First-principles data

With r2SCAN meta-GGA, we obtain for Mg3Ag3Zn2 [No. 71] an a of 3.327 Å, a lattice constant b of 4.513 Å, a lattice constant c of 18.23 Å, a density of 6.399 g/cm3, an avg. NN distance r_NN of 2.743 Å and a shortest nearest-neighbor distance of 2.681 Å.